Simulation summary

Compound, Symmetry, Case, Functional, Remark, Result, expt.
rhombohedral B5AlN4Sb2, #146, -, r²SCAN, -, reflectivity R(λ = 589 nm) 27.65 %; optical constant n at 589 nm 3.151; extinction coefficient k at 589 nm 0.434; optical constant n at 193 nm 2.282; extinction coefficient k at 193 nm 1.611, -
monoclinic strontium phosphide SrP3, #12, external pressure of 1 GPa, GGA-PBEsol, -, reflectivity R(λ = 589 nm) 40.36 %; optical constant n at 589 nm 4.159; extinction coefficient k at 589 nm 1.130; optical constant n at 193 nm 1.724; extinction coefficient k at 193 nm 2.490, -
TaCo4Ti5, P4/mmm, -, r²SCAN, "doubtful: the cells may be in different spin or electronic states, so their differences needn't come from the stated change", reflectivity R(λ = 589 nm) 49.69 %; optical constant n at 589 nm 3.739; extinction coefficient k at 589 nm 2.696; optical constant n at 193 nm 0.784; extinction coefficient k at 193 nm 2.343, -
monoclinic Ag2HgSnS3Se, #6, -, r²SCAN, -, reflectivity R(λ = 589 nm) 21.52 %; extinction coefficient k at 589 nm 0.603; optical constant n at 193 nm 2.019; extinction coefficient k at 193 nm 1.636, -
orthorhombic Pd-In-Sn compound Pd2InSn, #47, -, GGA-PBEsol, -, reflectivity R(λ = 589 nm) 64.10 %; optical constant n at 589 nm 2.241; extinction coefficient k at 589 nm 3.803; optical constant n at 193 nm 1.081; extinction coefficient k at 193 nm 2.058, -
orthorhombic Pt-Cu compound Pt5Cu, #65, -, r²SCAN, -, reflectivity R(λ = 589 nm) 74.91 %; optical constant n at 589 nm 2.143; extinction coefficient k at 589 nm 4.928; optical constant n at 193 nm 1.417; extinction coefficient k at 193 nm 1.311, -
orthorhombic titanium selenide TiSe5, #63, "biaxial ε∥ = +2.4%, (010) plane", r2SCAN+D3(BJ), -, reflectivity R(λ = 589 nm) 44.88 %; optical constant n at 589 nm 2.537; optical constant n at 193 nm 1.091; extinction coefficient k at 193 nm 1.390, -
Mo2N, I41/amd, -, MS1, -, reflectivity R(λ = 589 nm) 56.23 %; optical constant n at 589 nm 4.529; extinction coefficient k at 589 nm 3.290; optical constant n at 193 nm 1.633; extinction coefficient k at 193 nm 2.512, -
monoclinic AgCu2S2O10, #12, [010] axis strained uniaxially by -2%, r²SCAN, -, reflectivity R(λ = 589 nm) 12.50 %; optical constant n at 589 nm 1.093; extinction coefficient k at 589 nm 0.785; optical constant n at 193 nm 1.773; extinction coefficient k at 193 nm 0.115, -
monoclinic La-Cu-Au compound La2Cu2Au3, #12, external pressure of 2 GPa, GGA-PBEsol, -, reflectivity R(λ = 589 nm) 54.98 %; optical constant n at 589 nm 2.561; extinction coefficient k at 589 nm 3.174; optical constant n at 193 nm 1.393; extinction coefficient k at 193 nm 1.991, -
tetragonal Ni-Fe-Al compound Ni4FeAl5, #123, -, r²SCAN, -, reflectivity R(λ = 589 nm) 44.72 %; optical constant n at 589 nm 2.076; extinction coefficient k at 589 nm 2.358; optical constant n at 193 nm 2.009; extinction coefficient k at 193 nm 2.351, -
tetragonal tungsten rhenium oxide W3ReO12, #107, -, SCAN, -, reflectivity R(λ = 589 nm) 16.36 %; optical constant n at 589 nm 2.352; optical constant n at 193 nm 1.245; extinction coefficient k at 193 nm 0.965, -
tetragonal Ta-Fe-Ga compound TaFeGa5, #123, "biaxial ε∥ = -1.5%, (001) plane", optPBE-vdW, -, reflectivity R(λ = 589 nm) 51.21 %; optical constant n at 589 nm 3.270; extinction coefficient k at 589 nm 2.928; optical constant n at 193 nm 1.268; extinction coefficient k at 193 nm 3.064, -
orthorhombic Y-Pt-Pd compound Y2Pt3Pd3, #47, at the lattice parameters of Sc2Pt3Pd3, GGA-PBEsol, -, reflectivity R(λ = 589 nm) 45.41 %; optical constant n at 589 nm 4.468; extinction coefficient k at 589 nm 1.685; optical constant n at 193 nm 1.264; extinction coefficient k at 193 nm 2.251, -
hexagonal Ni-Ru compound NiRu7, #187, -, WC, -, reflectivity R(λ = 589 nm) 71.45 %; optical constant n at 589 nm 4.703; extinction coefficient k at 589 nm 5.776; optical constant n at 193 nm 0.708; extinction coefficient k at 193 nm 2.560, -
orthorhombic Hg2SeTe, #59, -, r²SCAN, -, reflectivity R(λ = 589 nm) 48.28 %; optical constant n at 589 nm 4.305; extinction coefficient k at 589 nm 2.270; optical constant n at 193 nm 1.132; extinction coefficient k at 193 nm 1.439, -
tetragonal lead hafnium niobium selenide Pb2HfNbSe6, #123, -, revTPSS, -, reflectivity R(λ = 589 nm) 46.64 %; optical constant n at 589 nm 2.981; extinction coefficient k at 589 nm 2.549; optical constant n at 193 nm 1.359; extinction coefficient k at 193 nm 1.474, -
orthorhombic InAl3N2As2, #35, -, BEEF-vdW, -, reflectivity R(λ = 589 nm) 19.53 %; optical constant n at 589 nm 2.349; extinction coefficient k at 589 nm 0.679; optical constant n at 193 nm 1.729; extinction coefficient k at 193 nm 2.142, -
monoclinic SbTeSe3, #11, external pressure of 6 GPa, r²SCAN, -, reflectivity R(λ = 589 nm) 53.82 %; optical constant n at 589 nm 4.628; extinction coefficient k at 589 nm 2.900; optical constant n at 193 nm 0.979; extinction coefficient k at 193 nm 1.863, -
Sc3SnN2, P63/mmc, at 6 GPa, r²SCAN, -, reflectivity R(λ = 589 nm) 52.18 %; optical constant n at 589 nm 2.592; optical constant n at 193 nm 1.766; extinction coefficient k at 193 nm 1.931, -
rhombohedral In6PAs5, #146, -, GGA-PBEsol, -, reflectivity R(λ = 589 nm) 38.46 %; optical constant n at 589 nm 4.117; extinction coefficient k at 589 nm 0.760; optical constant n at 193 nm 1.017; extinction coefficient k at 193 nm 2.327, -
rhombohedral H6MnO3F3, #160, -, GGA-PBEsol, -, reflectivity R(λ = 589 nm) 4.045 %; optical constant n at 589 nm 1.502; extinction coefficient k at 589 nm 0.029; optical constant n at 193 nm 1.467; extinction coefficient k at 193 nm 0.258, -
tetragonal HfZr2GeO8, #139, -, GW (G₀W₀@r2SCAN), -, reflectivity R(λ = 589 nm) 17.47 %; optical constant n at 589 nm 2.435; extinction coefficient k at 589 nm 0.044; optical constant n at 193 nm 2.696; extinction coefficient k at 193 nm 0.637, -
2H-WTe2, P63/mmc, -1.5% uniaxial strain along [11-20], r2SCAN+rVV10, -, reflectivity R(λ = 589 nm) 42.43 %; optical constant n at 589 nm 4.414; extinction coefficient k at 589 nm 1.166; optical constant n at 193 nm 1.387; extinction coefficient k at 193 nm 2.159, -
hexagonal zinc telluride ZnTe, #194, external pressure of 4 GPa, r²SCAN, -, reflectivity R(λ = 589 nm) 30.01 %; optical constant n at 589 nm 3.398; extinction coefficient k at 589 nm 0.277; optical constant n at 193 nm 1.280; extinction coefficient k at 193 nm 2.196, "ZnTe (cubic, point group -43m, F-43m) at ambient pressure: refractive index 3.01 (single crystal, at 616 nm)"
TaS2, R-3m, at 4 GPa, MGGAC, -, reflectivity R(λ = 589 nm) 38.99 %; optical constant n at 589 nm 2.071; extinction coefficient k at 589 nm 2.037; optical constant n at 193 nm 2.788; extinction coefficient k at 193 nm 1.610, -
tetragonal Ti2Pt8Zn3InGa2, #139, -, GGA-PBEsol, -, reflectivity R(λ = 589 nm) 56.22 %; extinction coefficient k at 589 nm 3.360; extinction coefficient k at 193 nm 2.042, -
hexagonal lanthanum copper selenide LaCuSe2, #194, -, HSE06+BSE, -, reflectivity R(λ = 589 nm) 19.13 %; optical constant n at 589 nm 2.555, -
tetragonal Pt-Cu compound PtCu3, #129, -, r²SCAN, -, reflectivity R(λ = 589 nm) 68.08 %; optical constant n at 589 nm 1.804; extinction coefficient k at 589 nm 3.840; optical constant n at 193 nm 1.244; extinction coefficient k at 193 nm 1.651, -
rhombohedral HgInAsSe, #160, sheared by +2.25% between the [1-100] and [11-20] axes, r²SCAN, -, reflectivity R(λ = 589 nm) 37.41 %; optical constant n at 589 nm 3.725; extinction coefficient k at 589 nm 1.218; optical constant n at 193 nm 1.850; extinction coefficient k at 193 nm 1.875, -
kesterite CdCu2GeSe4, #82, -, GGA-PBEsol, -, reflectivity R(λ = 589 nm) 27.29 %; optical constant n at 589 nm 2.929; extinction coefficient k at 589 nm 0.822; optical constant n at 193 nm 1.915; extinction coefficient k at 193 nm 2.127, -
titanite-type CaGe2O5, C2/c, at 12 GPa, HSE06+BSE, -, reflectivity R(λ = 589 nm) 10.29 %; optical constant n at 589 nm 1.944, -